| Crystal | Symmetry | Case | Method | Remark | Result |
|---|---|---|---|---|---|
| alpha-quartz silicon dioxide | P3₂21, #154 | Be incorporated on the Si sublattice (BeSi), total spin moment of 1 μB in the +1 charge state and 0 μB in the 0 charge state | HISS | the same atoms are lower as another defect; the spin is unsure; such values missed their lab check | E_rel (q = +1, from the q = 0 geometry) 1.36 eV; Huang–Rhys factor on the q = +1 potential energy surface, starting from the q = 0 structure 29; effective vibrational energy ħΩ of the charge +1 state along the +1/0 configuration coordinate 39 meV; E_rel (q = 0, from the q = +1 geometry) 1.72 eV; Huang–Rhys factor on the q = 0 potential energy surface, starting from the q = +1 structure 33; effective vibrational energy ħΩ of the charge 0 state along the +1/0 configuration coordinate 45 meV |
| amorphous InGaZnO4 | - | O atom (bonded to 1 In and 2 Ga; 3.41 Å from the defect) at an O vacancy holding one H (charge +1; as H on metal; the missing O was bonded to 1 In and 2 Zn; nearest metals Zn at 2.0 Å, In at 2.1 Å, Zn at 2.3 Å, Ga at 2.8 Å and Ga at 3.0 Å) | LAK on r2SCAN geometries | such values missed their lab check; a learned potential made the glass | ¹⁷O quadrupole coupling C_Q (eQV_zz/h) 5.11 MHz |